Relaxed structures from a DFT study of C on N's site next to Zr on Al's site in AlN (P63mc)

They can include metastable forms and reference structures, such as a clean host or a free molecule. Learned potentials proposed many of the starting structures, and made any amorphous part.

A periodic cell (Al149CN149Zr, charge +1, net moment 1 μB), relaxed in HSE06:
300
Lattice="15.5237 0 0 -7.7618 13.4439 0 0 0 14.9044" pbc="T T T"
N -0.001 1.791 1.896
N 3.093 1.755 1.888
N 6.22 1.755 1.888
N 9.314 1.791 1.896
N 12.418 1.793 1.895
N 4.656 4.331 1.864
N -1.555 4.482 1.896
N 1.556 4.484 1.9
N 7.757 4.484 1.9
N 10.867 4.482 1.896
N -3.106 7.174 1.891
N -0.039 7.179 1.888
N 2.974 7.245 1.864
N 6.339 7.245 1.864
N 9.352 7.179 1.888
N -4.651 9.863 1.893
N -1.56 9.863 1.893
N 1.524 9.887 1.888
N 4.656 9.854 1.9
N 7.788 9.887 1.888
N -6.207 12.546 1.891
N -3.106 12.54 1.893
N -0.004 12.546 1.891
N 3.103 12.549 1.896
N 6.21 12.549 1.896
Al 1.541 0.88 2.483
Al 4.656 0.878 2.481
Al 7.772 0.88 2.483
Al 10.869 0.898 2.483
Al 13.968 0.898 2.483
Al 3.064 3.514 2.487
Al 6.249 3.514 2.487
Al -0.011 3.579 2.484
Al 9.323 3.579 2.484
Al 12.418 3.582 2.483
Al -1.573 6.273 2.483
Al 1.47 6.275 2.487
Zr 4.656 6.274 2.471
Al 7.843 6.275 2.487
Al 10.886 6.273 2.483
Al -3.106 8.964 2.481
Al -0.016 8.972 2.481
Al 3.063 9.033 2.487
Al 6.25 9.033 2.487
Al 9.329 8.972 2.481
Al -4.656 11.651 2.481
Al -1.555 11.651 2.481
Al 1.543 11.669 2.483
Al 4.656 11.663 2.484
Al 7.77 11.669 2.483
N 1.543 0.887 4.38
N 4.656 0.889 4.381
N 7.77 0.887 4.38
N 10.868 0.897 4.38
N 13.969 0.897 4.38
N 3.084 3.545 4.378
N 6.229 3.545 4.378
N -0.003 3.584 4.381
N 9.315 3.584 4.381
N 12.418 3.583 4.38
N -1.566 6.271 4.38
N 1.507 6.276 4.378
N 7.806 6.276 4.378
N 10.878 6.271 4.38
N -3.106 8.962 4.38
N -0.007 8.966 4.381
N 3.08 9 4.378
N 6.233 9 4.378
N 9.319 8.966 4.381
N -4.658 11.652 4.38
N -1.553 11.652 4.38
N 1.548 11.663 4.38
N 4.656 11.654 4.381
N 7.765 11.663 4.38
C 4.656 6.274 4.568
Al -0.004 1.79 4.969
Al 3.092 1.76 4.976
Al 6.22 1.76 4.976
Al 9.317 1.79 4.969
Al 12.418 1.793 4.968
Al 4.656 4.348 5.002
Al -1.557 4.48 4.969
Al 1.546 4.478 4.973
Al 7.767 4.478 4.973
Al 10.87 4.48 4.969
Al -3.106 7.172 4.972
Al -0.035 7.176 4.976
Al 2.989 7.237 5.002
Al 6.324 7.236 5.002
Al 9.348 7.176 4.976
Al -4.652 9.862 4.969
Al -1.559 9.862 4.969
Al 1.529 9.885 4.976
Al 4.656 9.866 4.973
Al 7.784 9.885 4.976
Al -6.208 12.547 4.972
Al -3.106 12.541 4.969
Al -0.003 12.547 4.972
Al 3.104 12.552 4.969
Al 6.209 12.552 4.969
N -0.001 1.792 6.865
N 3.103 1.788 6.871
N 6.21 1.788 6.871
N 9.313 1.792 6.865
N 12.418 1.793 6.865
N -1.553 4.482 6.865
N 1.553 4.482 6.869
N 4.656 4.462 6.885
N 7.76 4.482 6.869
N 10.866 4.482 6.865
N -3.105 7.171 6.868
N -0.005 7.171 6.871
N 3.088 7.18 6.885
N 6.225 7.18 6.885
N 9.318 7.171 6.871
N -4.657 9.86 6.865
N -1.554 9.86 6.865
N 1.548 9.862 6.871
N 4.656 9.857 6.869
N 7.764 9.862 6.871
N -6.209 12.547 6.868
N -3.106 12.546 6.865
N -0.002 12.547 6.868
N 3.104 12.548 6.865
N 6.209 12.548 6.865
Al 4.656 6.274 7.44
Al 1.548 0.893 7.456
Al 4.656 0.891 7.457
Al 7.765 0.893 7.456
Al 10.867 0.897 7.452
Al 13.969 0.897 7.452
Al -0.005 3.583 7.452
Al 3.093 3.575 7.469
Al 6.22 3.575 7.469
Al 9.317 3.583 7.452
Al 12.418 3.584 7.452
Al -1.558 6.272 7.456
Al 1.537 6.269 7.469
Al 7.775 6.269 7.469
Al 10.871 6.272 7.456
Al -3.106 8.964 7.454
Al -0.005 8.965 7.457
Al 3.101 8.977 7.469
Al 6.212 8.977 7.469
Al 9.318 8.965 7.457
Al -4.657 11.651 7.454
Al -1.554 11.651 7.454
Al 1.551 11.656 7.456
Al 4.656 11.656 7.453
Al 7.762 11.656 7.456
N 10.866 0.897 9.349
N 13.97 0.897 9.349
N -0.001 3.585 9.349
N 9.314 3.585 9.349
N 12.418 3.585 9.349
N 4.656 6.274 9.347
N -3.106 8.963 9.35
N -4.658 11.651 9.349
N -1.553 11.651 9.349
N 4.656 11.652 9.349
N 1.55 0.896 9.351
N 4.656 0.895 9.352
N 7.762 0.896 9.351
N 3.104 3.585 9.362
N 6.209 3.585 9.362
N -1.554 6.273 9.351
N 1.552 6.274 9.362
N 7.761 6.274 9.362
N 10.866 6.273 9.351
N -0.002 8.963 9.352
N 3.104 8.963 9.362
N 6.209 8.963 9.362
N 9.314 8.963 9.352
N 1.552 11.652 9.351
N 7.76 11.652 9.351
Al -0.003 1.792 9.936
Al 3.103 1.787 9.938
Al 6.209 1.787 9.938
Al 9.315 1.792 9.936
Al 12.418 1.793 9.935
Al -1.555 4.48 9.936
Al 1.546 4.478 9.94
Al 4.656 4.484 9.945
Al 7.766 4.478 9.94
Al 10.867 4.48 9.936
Al -3.106 7.171 9.935
Al -0.006 7.172 9.938
Al 3.106 7.169 9.945
Al 6.206 7.169 9.945
Al 9.319 7.172 9.938
Al -4.656 9.86 9.936
Al -1.555 9.86 9.936
Al 1.547 9.862 9.938
Al 4.656 9.865 9.94
Al 7.766 9.862 9.938
Al -6.209 12.547 9.935
Al -3.105 12.545 9.936
Al -0.002 12.547 9.935
Al 3.104 12.55 9.936
Al 6.208 12.55 9.936
N -0.002 1.792 11.833
N 3.104 1.789 11.833
N 6.209 1.789 11.833
N 9.315 1.792 11.833
N 12.418 1.793 11.832
N -1.554 4.48 11.833
N 1.548 4.479 11.835
N 7.765 4.479 11.835
N 10.867 4.48 11.833
N -3.106 7.171 11.831
N -0.004 7.172 11.833
N 9.317 7.172 11.833
N -4.657 9.86 11.832
N -1.554 9.86 11.832
N 1.548 9.861 11.833
N 4.656 9.864 11.835
N 7.764 9.861 11.833
N -6.209 12.547 11.831
N -3.105 12.546 11.832
N -0.002 12.547 11.831
N 3.105 12.549 11.833
N 6.208 12.549 11.833
N 4.656 4.486 11.856
N 3.108 7.168 11.856
N 6.204 7.168 11.856
Al 1.548 0.894 12.415
Al 4.656 0.892 12.416
Al 7.764 0.894 12.415
Al 10.867 0.897 12.418
Al 13.969 0.897 12.418
Al -0.006 3.582 12.42
Al 3.095 3.577 12.411
Al 6.218 3.577 12.411
Al 9.319 3.582 12.42
Al 12.418 3.584 12.418
Al -1.557 6.272 12.415
Al 1.54 6.27 12.411
Al 4.656 6.274 12.444
Al 7.773 6.27 12.411
Al 10.87 6.272 12.415
Al -3.106 8.963 12.417
Al -0.005 8.965 12.416
Al 3.102 8.975 12.411
Al 6.211 8.975 12.411
Al 9.317 8.965 12.416
Al -4.658 11.651 12.416
Al -1.553 11.651 12.416
Al 1.551 11.656 12.415
Al 4.656 11.658 12.42
Al 7.762 11.656 12.415
N 1.546 0.893 14.311
N 4.656 0.893 14.314
N 7.767 0.893 14.311
N 10.867 0.897 14.316
N 13.969 0.897 14.316
N -0.004 3.583 14.319
N 3.091 3.573 14.31
N 6.221 3.573 14.31
N 9.316 3.583 14.319
N 12.418 3.584 14.316
N -1.559 6.271 14.311
N 1.535 6.269 14.31
N 7.778 6.269 14.31
N 10.871 6.271 14.311
N -3.106 8.962 14.314
N -0.003 8.964 14.314
N 3.1 8.98 14.31
N 6.213 8.98 14.31
N 9.316 8.964 14.314
N -4.658 11.651 14.314
N -1.553 11.651 14.314
N 1.552 11.658 14.311
N 4.656 11.655 14.319
N 7.761 11.658 14.311
N 4.656 6.274 14.403
Al -0.003 1.79 14.901
Al 3.098 1.775 14.895
Al 6.215 1.775 14.895
Al 9.316 1.79 14.901
Al 12.418 1.793 14.901
Al 4.656 4.427 14.86
Al -1.557 4.481 14.901
Al 1.544 4.477 14.897
Al 7.768 4.477 14.897
Al 10.87 4.481 14.901
Al -3.106 7.171 14.898
Al -0.019 7.174 14.895
Al 3.057 7.197 14.86
Al 6.256 7.197 14.86
Al 9.332 7.174 14.895
Al -4.654 9.861 14.9
Al -1.557 9.861 14.9
Al 1.539 9.873 14.895
Al 4.656 9.867 14.897
Al 7.773 9.873 14.895
Al -6.209 12.547 14.898
Al -3.106 12.543 14.9
Al -0.002 12.547 14.898
Al 3.103 12.551 14.901
Al 6.21 12.551 14.901

A periodic cell (Al149CN149Zr), relaxed in HSE06:
300
Lattice="15.5237 0 0 -7.7618 13.4439 0 0 0 14.9044" pbc="T T T"
Al -0.002 1.791 -0.001
Al 9.315 1.791 -0.001
Al 12.418 1.793 -0.001
Al -1.556 4.481 -0.001
Al 10.868 4.481 -0.001
Al 3.103 12.55 -0.001
Al 6.209 12.55 -0.001
N 4.656 4.294 1.832
N 2.941 7.264 1.832
N 6.371 7.264 1.832
N -0.002 1.792 1.898
N 3.09 1.753 1.89
N 6.223 1.753 1.89
N 9.314 1.792 1.898
N 12.418 1.793 1.897
N -1.555 4.481 1.898
N 1.559 4.485 1.898
N 7.754 4.485 1.898
N 10.867 4.481 1.898
N -3.106 7.173 1.893
N -0.042 7.178 1.89
N 9.355 7.178 1.89
N -4.652 9.863 1.895
N -1.56 9.863 1.895
N 1.524 9.891 1.89
N 4.656 9.851 1.898
N 7.788 9.891 1.89
N -6.208 12.546 1.893
N -3.106 12.54 1.895
N -0.004 12.546 1.893
N 3.103 12.549 1.898
N 6.209 12.549 1.898
Zr 4.656 6.274 2.391
Al 1.542 0.882 2.487
Al 4.656 0.882 2.483
Al 7.77 0.881 2.487
Al 10.868 0.898 2.485
Al 13.968 0.898 2.485
Al 3.076 3.52 2.496
Al 6.237 3.52 2.496
Al -0.004 3.583 2.486
Al 9.316 3.583 2.486
Al 12.418 3.583 2.485
Al -1.571 6.273 2.487
Al 1.481 6.282 2.496
Al 7.831 6.282 2.496
Al 10.883 6.273 2.487
Al -3.106 8.964 2.483
Al -0.013 8.97 2.483
Al 3.062 9.019 2.496
Al 6.251 9.019 2.496
Al 9.325 8.97 2.483
Al -4.657 11.651 2.483
Al -1.554 11.651 2.483
Al 1.543 11.667 2.487
Al 4.656 11.655 2.486
Al 7.769 11.667 2.487
N 1.545 0.887 4.384
N 4.656 0.888 4.383
N 7.767 0.887 4.384
N 10.867 0.897 4.382
N 13.969 0.897 4.382
N 3.088 3.548 4.385
N 6.225 3.548 4.385
N -0.002 3.585 4.382
N 9.314 3.585 4.382
N 12.418 3.584 4.382
N -1.564 6.273 4.384
N 1.511 6.279 4.385
C 4.656 6.274 4.43
N 7.801 6.279 4.385
N 10.876 6.273 4.384
N -3.106 8.963 4.382
N -0.008 8.967 4.383
N 3.079 8.995 4.385
N 6.233 8.995 4.385
N 9.321 8.967 4.382
N -4.658 11.651 4.382
N -1.553 11.651 4.382
N 1.547 11.661 4.384
N 4.656 11.652 4.382
N 7.766 11.661 4.384
Al -0.002 1.792 4.969
Al 3.098 1.772 4.978
Al 6.214 1.772 4.978
Al 9.314 1.792 4.969
Al 12.418 1.793 4.969
Al 4.656 4.438 4.991
Al -1.554 4.481 4.969
Al 1.555 4.483 4.971
Al 7.757 4.483 4.971
Al 10.866 4.481 4.969
Al -3.106 7.172 4.973
Al -0.021 7.175 4.978
Al 3.067 7.192 4.991
Al 6.246 7.192 4.991
Al 9.334 7.175 4.978
Al -4.654 9.861 4.97
Al -1.557 9.861 4.97
Al 1.537 9.874 4.978
Al 4.656 9.855 4.971
Al 7.775 9.874 4.978
Al -6.209 12.547 4.973
Al -3.106 12.543 4.97
Al -0.003 12.547 4.973
Al 3.104 12.548 4.969
Al 6.209 12.548 4.969
N -0.002 1.792 6.866
N 3.101 1.783 6.874
N 6.211 1.783 6.874
N 9.314 1.792 6.866
N 12.418 1.793 6.866
N 4.656 4.447 6.896
N -1.554 4.481 6.866
N 1.552 4.482 6.872
N 7.76 4.482 6.872
N 10.867 4.481 6.866
N -3.106 7.172 6.87
N -0.011 7.173 6.874
N 3.074 7.187 6.896
N 6.239 7.188 6.896
N 9.323 7.173 6.874
N -4.656 9.86 6.867
N -1.556 9.86 6.867
N 1.544 9.866 6.874
N 4.656 9.858 6.872
N 7.768 9.866 6.874
N -6.209 12.547 6.87
N -3.106 12.545 6.867
N -0.002 12.547 6.87
N 3.103 12.549 6.866
N 6.209 12.549 6.866
Al 4.656 6.274 7.394
Al 1.548 0.893 7.455
Al 4.656 0.892 7.456
Al 7.764 0.893 7.455
Al 10.866 0.897 7.452
Al 13.97 0.897 7.452
Al -0.002 3.585 7.45
Al 3.101 3.576 7.463
Al 6.212 3.576 7.463
Al 9.314 3.585 7.45
Al 12.418 3.584 7.452
Al -1.557 6.273 7.455
Al 1.542 6.275 7.463
Al 7.77 6.275 7.463
Al 10.87 6.273 7.455
Al -3.106 8.963 7.454
Al -0.005 8.965 7.456
Al 3.098 8.97 7.463
Al 6.214 8.97 7.463
Al 9.317 8.965 7.456
Al -4.657 11.651 7.454
Al -1.554 11.651 7.454
Al 1.551 11.656 7.455
Al 4.656 11.652 7.45
Al 7.762 11.656 7.455
N 10.867 0.897 9.349
N 13.969 0.897 9.349
N -0.005 3.583 9.348
N 9.317 3.583 9.348
N 12.418 3.584 9.349
N 4.656 6.274 9.33
N 4.656 11.656 9.348
N 1.549 0.895 9.352
N 4.656 0.893 9.352
N 7.764 0.895 9.352
N 3.1 3.581 9.362
N 6.213 3.581 9.362
N -1.556 6.272 9.352
N 1.546 6.272 9.362
N 7.766 6.272 9.362
N 10.868 6.272 9.352
N -3.106 8.963 9.351
N -0.004 8.964 9.352
N 3.102 8.968 9.362
N 6.21 8.968 9.362
N 9.316 8.964 9.352
N -4.658 11.651 9.351
N -1.554 11.651 9.351
N 1.552 11.655 9.352
N 7.761 11.655 9.352
Al -0.003 1.792 9.935
Al 3.103 1.788 9.934
Al 6.209 1.788 9.934
Al 9.315 1.792 9.935
Al 12.418 1.793 9.935
Al -1.555 4.48 9.935
Al 1.546 4.478 9.933
Al 4.656 4.488 9.926
Al 7.766 4.478 9.933
Al 10.867 4.48 9.935
Al -3.106 7.17 9.936
Al -0.006 7.172 9.934
Al 3.109 7.167 9.926
Al 6.203 7.167 9.926
Al 9.318 7.172 9.934
Al -4.657 9.86 9.937
Al -1.555 9.86 9.937
Al 1.548 9.862 9.934
Al 4.656 9.865 9.933
Al 7.765 9.862 9.934
Al -6.21 12.548 9.935
Al -3.106 12.546 9.937
Al -0.001 12.548 9.936
Al 3.104 12.549 9.935
Al 6.208 12.55 9.935
N -0.003 1.792 11.833
N 3.103 1.785 11.83
N 6.209 1.785 11.83
N 9.315 1.792 11.833
N 12.418 1.793 11.834
N -1.555 4.48 11.833
N 1.544 4.477 11.828
N 4.656 4.485 11.841
N 7.768 4.477 11.828
N 10.867 4.48 11.833
N -3.106 7.171 11.832
N -0.007 7.173 11.83
N 3.107 7.168 11.841
N 6.206 7.168 11.841
N 9.32 7.173 11.83
N -4.656 9.86 11.833
N -1.555 9.86 11.833
N 1.546 9.863 11.83
N 4.656 9.867 11.828
N 7.767 9.863 11.83
N -6.209 12.547 11.832
N -3.106 12.546 11.833
N -0.002 12.547 11.832
N 3.104 12.549 11.833
N 6.208 12.549 11.833
Al 1.549 0.894 12.416
Al 4.656 0.893 12.416
Al 7.763 0.894 12.416
Al 10.866 0.897 12.419
Al 13.97 0.897 12.419
Al -0.005 3.583 12.419
Al 3.095 3.578 12.4
Al 6.217 3.578 12.4
Al 9.317 3.583 12.419
Al 12.418 3.584 12.419
Al -1.556 6.273 12.416
Al 1.541 6.27 12.4
Al 4.656 6.274 12.431
Al 7.772 6.27 12.4
Al 10.869 6.273 12.416
Al -3.106 8.963 12.418
Al -0.004 8.964 12.416
Al 3.102 8.974 12.4
Al 6.21 8.974 12.4
Al 9.316 8.964 12.416
Al -4.658 11.651 12.418
Al -1.553 11.651 12.418
Al 1.551 11.655 12.416
Al 4.656 11.656 12.419
Al 7.762 11.655 12.416
N 1.546 0.893 14.312
N 4.656 0.894 14.315
N 7.766 0.893 14.312
N 10.867 0.897 14.318
N 13.969 0.897 14.318
N -0.004 3.583 14.319
N 3.087 3.57 14.294
N 6.225 3.57 14.294
N 9.317 3.583 14.319
N 12.418 3.584 14.318
N -1.559 6.271 14.312
N 1.53 6.267 14.295
N 7.782 6.266 14.294
N 10.872 6.271 14.312
N -3.106 8.962 14.316
N -0.003 8.964 14.315
N 3.099 8.985 14.295
N 6.213 8.985 14.295
N 9.315 8.964 14.315
N -4.658 11.652 14.316
N -1.553 11.652 14.316
N 1.551 11.658 14.312
N 4.656 11.655 14.319
N 7.761 11.658 14.312
N 4.656 6.274 14.378
Al 4.656 4.421 14.847
Al 3.051 7.2 14.847
Al 6.261 7.2 14.847
Al 3.098 1.78 14.898
Al 6.215 1.78 14.898
Al 1.548 4.479 14.896
Al 7.764 4.479 14.896
Al -3.106 7.17 14.901
Al -0.015 7.171 14.898
Al 9.328 7.171 14.898
Al -4.656 9.86 14.903
Al -1.556 9.86 14.903
Al 1.543 9.871 14.898
Al 4.656 9.863 14.896
Al 7.769 9.871 14.898
Al -6.21 12.548 14.901
Al -3.106 12.545 14.903
Al -0.001 12.548 14.901

A periodic cell (Al149CN149Zr, charge -1, net moment 1 μB), relaxed in HSE06:
300
Lattice="15.5237 0 0 -7.7618 13.4439 0 0 0 14.9044" pbc="T T T"
Al 0.003 1.796 0.002
Al 6.215 1.787 0
Al 9.315 1.792 0.001
Al 12.421 1.794 0.001
Al -1.548 4.483 0.002
Al 1.573 4.493 0.009
Al 10.868 4.481 0
Al -3.106 7.169 0
Al -4.659 9.858 0.001
Al -1.555 9.86 0.002
Al 1.55 9.867 0
Al -6.211 12.547 0
Al -3.105 12.546 0.002
Al 0 12.548 -0.001
Al 3.104 12.549 0.001
Al 6.21 12.549 0
N 4.695 4.195 1.836
N 2.875 7.346 1.836
N 6.402 7.282 1.808
N 3.085 1.739 1.891
N 6.239 1.732 1.894
N 0 1.794 1.902
N 9.32 1.791 1.901
N 12.421 1.794 1.899
N -1.552 4.481 1.902
N 1.565 4.489 1.912
N 7.764 4.481 1.899
N 10.872 4.48 1.899
N -3.109 7.172 1.896
N -0.057 7.18 1.891
N 9.358 7.173 1.891
N -4.655 9.86 1.897
N -1.563 9.863 1.897
N 1.514 9.915 1.894
N 4.657 9.861 1.899
N 7.786 9.895 1.891
N -6.21 12.543 1.896
N -3.107 12.537 1.897
N -0.003 12.546 1.895
N 3.106 12.554 1.901
N 6.211 12.554 1.899
Zr 4.598 6.24 2.245
Al 1.542 0.878 2.491
Al 4.66 0.884 2.483
Al 7.777 0.876 2.492
Al 10.872 0.899 2.488
Al 13.972 0.9 2.487
Al 3.094 3.515 2.496
Al 6.256 3.503 2.512
Al 0.004 3.588 2.492
Al 9.319 3.586 2.487
Al 12.422 3.584 2.487
Al -1.573 6.274 2.491
Al 1.486 6.3 2.496
Al 7.811 6.288 2.494
Al 10.879 6.272 2.489
Al -3.108 8.962 2.484
Al -0.01 8.972 2.483
Al 3.056 9.044 2.512
Al 6.246 8.998 2.494
Al 9.316 8.964 2.481
Al -4.659 11.649 2.484
Al -1.554 11.651 2.484
Al 1.542 11.675 2.492
Al 4.66 11.655 2.487
Al 7.767 11.663 2.489
N 1.543 0.881 4.388
N 4.657 0.883 4.385
N 7.771 0.884 4.39
N 10.869 0.898 4.385
N 13.97 0.897 4.385
N 3.082 3.532 4.386
N 6.233 3.536 4.4
N -0.003 3.583 4.388
N 9.317 3.583 4.385
N 12.419 3.584 4.385
N -1.571 6.274 4.388
N 1.494 6.281 4.386
C 4.633 6.26 4.39
N 7.799 6.275 4.385
N 10.874 6.272 4.387
N -3.108 8.962 4.384
N -0.012 8.97 4.385
N 3.074 9.008 4.4
N 6.229 8.995 4.385
N 9.319 8.966 4.382
N -4.659 11.649 4.384
N -1.554 11.651 4.385
N 1.546 11.666 4.39
N 4.657 11.655 4.385
N 7.764 11.659 4.387
Al 0 1.793 4.97
Al 3.098 1.769 4.978
Al 6.215 1.77 4.982
Al 9.314 1.793 4.971
Al 12.42 1.793 4.971
Al -1.552 4.482 4.97
Al 1.564 4.488 4.964
Al 4.647 4.457 4.967
Al 7.753 4.485 4.97
Al 10.866 4.481 4.97
Al -3.11 7.172 4.975
Al -0.024 7.177 4.978
Al 3.078 7.174 4.967
Al 6.207 7.169 4.952
Al 9.323 7.172 4.974
Al -4.658 9.859 4.969
Al -1.559 9.861 4.97
Al 1.535 9.875 4.982
Al 4.655 9.85 4.97
Al 7.768 9.866 4.974
Al -6.211 12.543 4.975
Al -3.107 12.541 4.97
Al -0.003 12.546 4.978
Al 3.105 12.548 4.971
Al 6.209 12.547 4.97
N -0.002 1.791 6.869
N 3.1 1.777 6.876
N 6.212 1.776 6.879
N 9.315 1.791 6.869
N 12.419 1.793 6.869
N 4.657 4.439 6.89
N -1.555 4.481 6.869
N 1.552 4.481 6.869
N 7.763 4.48 6.873
N 10.868 4.48 6.868
N -3.108 7.172 6.872
N -0.016 7.174 6.876
N 3.068 7.191 6.89
N 6.236 7.186 6.882
N 9.323 7.172 6.872
N -4.657 9.859 6.868
N -1.559 9.86 6.869
N 1.539 9.87 6.879
N 4.656 9.861 6.873
N 7.767 9.866 6.872
N -6.21 12.544 6.872
N -3.107 12.542 6.869
N -0.004 12.546 6.874
N 3.103 12.55 6.869
N 6.209 12.55 6.868
Al 0.001 3.586 7.448
Al 4.652 6.271 7.366
Al 1.548 0.892 7.456
Al 4.656 0.89 7.457
Al 7.764 0.893 7.458
Al 10.867 0.897 7.454
Al 13.971 0.897 7.454
Al 3.104 3.577 7.455
Al 6.209 3.576 7.455
Al 9.313 3.585 7.45
Al 12.419 3.585 7.454
Al -1.558 6.273 7.456
Al 1.544 6.278 7.455
Al 7.763 6.277 7.452
Al 10.867 6.272 7.454
Al -3.108 8.963 7.455
Al -0.006 8.965 7.457
Al 3.096 8.967 7.455
Al 6.212 8.962 7.452
Al 9.314 8.963 7.452
Al -4.659 11.649 7.455
Al -1.555 11.65 7.456
Al 1.55 11.656 7.458
Al 4.657 11.651 7.45
Al 7.76 11.653 7.454
N -0.005 3.583 9.346
N 9.319 3.582 9.348
N 4.656 6.273 9.315
N 9.316 8.964 9.349
N 4.657 11.657 9.348
N 1.548 0.894 9.353
N 4.656 0.891 9.352
N 7.765 0.894 9.354
N 10.868 0.897 9.352
N 13.97 0.897 9.352
N 3.1 3.579 9.356
N 6.213 3.579 9.356
N 12.419 3.584 9.352
N -1.557 6.272 9.353
N 1.545 6.273 9.356
N 7.767 6.271 9.353
N 10.868 6.271 9.351
N -3.106 8.963 9.352
N -0.005 8.965 9.352
N 3.101 8.969 9.356
N 6.21 8.969 9.353
N -4.658 11.65 9.352
N -1.554 11.651 9.354
N 1.552 11.656 9.354
N 7.76 11.655 9.351
Al -0.002 1.794 9.937
Al 3.104 1.789 9.933
Al 6.209 1.789 9.934
Al 9.316 1.793 9.937
Al 12.419 1.793 9.938
Al -1.552 4.48 9.937
Al 1.548 4.479 9.928
Al 4.657 4.491 9.918
Al 7.765 4.478 9.928
Al 10.867 4.48 9.936
Al -3.106 7.17 9.937
Al -0.004 7.171 9.933
Al 3.113 7.165 9.918
Al 6.2 7.165 9.914
Al 9.315 7.171 9.931
Al -4.658 9.858 9.938
Al -1.555 9.859 9.939
Al 1.549 9.861 9.934
Al 4.656 9.863 9.928
Al 7.762 9.86 9.931
Al -6.211 12.547 9.937
Al -3.106 12.546 9.939
Al -0.001 12.547 9.938
Al 3.105 12.549 9.937
Al 6.208 12.549 9.936
N -0.001 1.794 11.835
N 3.104 1.785 11.826
N 6.209 1.785 11.827
N 9.316 1.792 11.834
N 12.419 1.793 11.836
N -1.552 4.48 11.835
N 1.546 4.478 11.82
N 4.657 4.488 11.832
N 7.768 4.476 11.82
N 10.868 4.48 11.834
N -3.105 7.171 11.832
N -0.007 7.174 11.826
N 3.11 7.167 11.832
N 6.208 7.17 11.827
N 9.321 7.173 11.825
N -4.657 9.859 11.834
N -1.555 9.86 11.836
N 1.546 9.862 11.827
N 4.655 9.868 11.82
N 7.768 9.864 11.825
N -6.209 12.547 11.832
N -3.106 12.545 11.836
N -0.002 12.547 11.834
N 3.105 12.55 11.834
N 6.209 12.55 11.834
Al 1.551 0.895 12.418
Al 4.657 0.895 12.419
Al 7.762 0.896 12.418
Al 10.867 0.897 12.422
Al 13.972 0.898 12.423
Al 0.003 3.587 12.427
Al 3.098 3.581 12.399
Al 6.214 3.581 12.403
Al 9.315 3.584 12.421
Al 12.42 3.586 12.423
Al -1.554 6.274 12.418
Al 1.545 6.271 12.399
Al 4.661 6.277 12.439
Al 7.77 6.269 12.396
Al 10.867 6.273 12.417
Al -3.106 8.962 12.421
Al -0.001 8.963 12.419
Al 3.104 8.969 12.403
Al 6.209 8.972 12.396
Al 9.313 8.962 12.417
Al -4.658 11.651 12.421
Al -1.553 11.651 12.422
Al 1.552 11.653 12.418
Al 4.656 11.653 12.421
Al 7.762 11.653 12.417
N 1.547 0.891 14.312
N 4.658 0.893 14.316
N 7.768 0.893 14.312
N 10.869 0.898 14.32
N 13.972 0.899 14.32
N 0.006 3.589 14.326
N 3.084 3.561 14.285
N 6.221 3.571 14.289
N 9.317 3.583 14.319
N 12.422 3.585 14.32
N -1.56 6.272 14.312
N 1.521 6.268 14.285
N 7.79 6.262 14.283
N 10.873 6.271 14.311
N -3.106 8.962 14.318
N -0.003 8.966 14.316
N 3.098 8.98 14.289
N 6.213 8.993 14.283
N 9.314 8.963 14.314
N -4.658 11.651 14.318
N -1.553 11.652 14.318
N 1.552 11.659 14.312
N 4.656 11.655 14.319
N 7.762 11.659 14.311
N 4.675 6.285 14.372
Al 3.1 1.781 14.902
Al 4.637 4.422 14.876
Al 7.756 4.48 14.899
Al -0.013 7.172 14.902
Al 3.043 7.183 14.876
Al 6.273 7.207 14.853
Al 9.324 7.167 14.902
Al 4.653 9.855 14.899
Al 7.764 9.869 14.902
